Computed values

Hf3O [P6322] by DFT (r2SCAN) => imaginary part of the interband dielectric function at 3 eV 16, imaginary part of the interband dielectric function at 5 eV 7.8
CsYAuTe3 [Cmcm] by r2SCAN+rVV10 => imaginary part of the interband dielectric function at 0.5 eV 17, imaginary part of the interband dielectric function at 0.75 eV 8.2, imaginary part of the interband dielectric function at 1 eV 4.2, imaginary part of the interband dielectric function at 1.25 eV 3.8, imaginary part of the interband dielectric function at 1.5 eV 1.6, imaginary part of the interband dielectric function at 2 eV 1.3
V3Sn [Cmcm, No. 63] by DFT (r2SCAN) => imaginary part of the interband dielectric function at 0.5 eV 47, imaginary part of the interband dielectric function at 0.75 eV 44, imaginary part of the interband dielectric function at 1 eV 36, imaginary part of the interband dielectric function at 1.25 eV 35, imaginary part of the interband dielectric function at 1.5 eV 30, imaginary part of the interband dielectric function at 2 eV 22
ZrVSn [I4/mmm, No. 139] by DFT (r2SCAN) => imaginary part of the interband dielectric function at 0.5 eV 24, imaginary part of the interband dielectric function at 0.75 eV 29, imaginary part of the interband dielectric function at 1 eV 30, imaginary part of the interband dielectric function at 1.25 eV 24, imaginary part of the interband dielectric function at 1.5 eV 21, imaginary part of the interband dielectric function at 2 eV 21
SrSeBr [Cmce] by r2SCAN+rVV10 => imaginary part of the interband dielectric function at 0.5 eV 0.04, imaginary part of the interband dielectric function at 0.75 eV 0.26, imaginary part of the interband dielectric function at 1 eV 1.3, imaginary part of the interband dielectric function at 1.25 eV 1.0, imaginary part of the interband dielectric function at 1.5 eV 0.66, imaginary part of the interband dielectric function at 2 eV 0.32
CoPdAs [P4/nmm, No. 129] by DFT (r2SCAN) => imaginary part of the interband dielectric function at 3 eV 13, imaginary part of the interband dielectric function at 5 eV 6.7
ZnMn2Se4 [Fd-3m] by DFT (r2SCAN) => imaginary part of the interband dielectric function at 0.5 eV 35, imaginary part of the interband dielectric function at 0.75 eV 23, imaginary part of the interband dielectric function at 1 eV 13, imaginary part of the interband dielectric function at 1.25 eV 11, imaginary part of the interband dielectric function at 1.5 eV 4.8, imaginary part of the interband dielectric function at 2 eV 5.0
Sm2CoGa8 [P4/mmm] by DFT (r2SCAN) => imaginary part of the interband dielectric function at 0.5 eV 40, imaginary part of the interband dielectric function at 0.75 eV 34, imaginary part of the interband dielectric function at 1 eV 40, imaginary part of the interband dielectric function at 1.25 eV 35, imaginary part of the interband dielectric function at 1.5 eV 36, imaginary part of the interband dielectric function at 2 eV 29
MnPt [P4/mmm, No. 123] by DFT (r2SCAN) => imaginary part of the interband dielectric function at 0.5 eV 2.2, imaginary part of the interband dielectric function at 0.75 eV 5.7, imaginary part of the interband dielectric function at 1 eV 15, imaginary part of the interband dielectric function at 1.25 eV 22, imaginary part of the interband dielectric function at 1.5 eV 33, imaginary part of the interband dielectric function at 2 eV 55
Mn2FeCo [F-43m, No. 216] by DFT (r2SCAN) => imaginary part of the interband dielectric function at 3 eV 21, imaginary part of the interband dielectric function at 5 eV 7.2
BaRuGe3 [I4mm, No. 107] by DFT (r2SCAN) => imaginary part of the interband dielectric function at 3 eV 12, imaginary part of the interband dielectric function at 5 eV 8.4
TiNbZnIn [Pmmm, No. 47] by DFT (r2SCAN) => imaginary part of the interband dielectric function at 0.5 eV 63, imaginary part of the interband dielectric function at 0.75 eV 39, imaginary part of the interband dielectric function at 1 eV 30, imaginary part of the interband dielectric function at 1.25 eV 25, imaginary part of the interband dielectric function at 1.5 eV 21, imaginary part of the interband dielectric function at 2 eV 17
Ni2RhPtGe2 [P4mm, No. 99] by DFT (r2SCAN) => imaginary part of the interband dielectric function at 0.5 eV 20, imaginary part of the interband dielectric function at 0.75 eV 26, imaginary part of the interband dielectric function at 1 eV 22, imaginary part of the interband dielectric function at 1.25 eV 24, imaginary part of the interband dielectric function at 1.5 eV 31, imaginary part of the interband dielectric function at 2 eV 22
YScCSe [P-3m1, No. 164] by DFT (r2SCAN) => imaginary part of the interband dielectric function at 3 eV 6.1, imaginary part of the interband dielectric function at 5 eV 8.5
MgZr3 [I4/mmm, No. 139] by DFT (r2SCAN) => imaginary part of the interband dielectric function at 0.5 eV 86, imaginary part of the interband dielectric function at 0.75 eV 67, imaginary part of the interband dielectric function at 1 eV 56, imaginary part of the interband dielectric function at 1.25 eV 44, imaginary part of the interband dielectric function at 1.5 eV 32, imaginary part of the interband dielectric function at 2 eV 21
Ta6RuRh [I4/mmm, No. 139] by DFT (r2SCAN) => imaginary part of the interband dielectric function at 3 eV 16, imaginary part of the interband dielectric function at 5 eV 14